Simulation summary

With r2SCAN+U, we obtain for alpha-Cu3V2O8(001) [P-1] a surface energy σ of 0.59 J/m^2.